crystal & symmetry & case & functional & remark & specific surface energy [J/m^2] \\
\hline
TiWB2 & Pmc2_1 & (010) surface, 9.0 Å film & HISS & doubtful: it includes the strain energy of another functional's geometry & 4.6 \\
Ba3Ga2Ge2 & Immm & (010) surface, 5.0 Å film & PBEsol & - & 0.7 \\
InSnBi & F-43m & (110) surface, 7.8 Å film & LDA & doubtful: it includes the strain energy of another functional's geometry & 0.4 \\
TiNb5 & Cmmm & (100) surface, 6.9 Å film & HSE06 & doubtful: it includes the strain energy of another functional's geometry & 2.2 \\
LaGaSe2 & Pmc2_1 & (110) surface, 10.2 Å film & PBEsol & - & 0.7 \\
C14 Nb2Ni3Si & - & (10-10) surface, 12.5 Å film & vdW-DF3-opt2 & doubtful: it includes the strain energy of another functional's geometry & 2.7 \\
In5N2P3 & Cm & (010) surface, 7.8 Å film & optB88-vdW & doubtful: it includes the strain energy of another functional's geometry & 0.8 \\
Np2Pt2In & P4/mbm & (100) surface, 7.6 Å film & PBEsol & not the ground state & 1.6 \\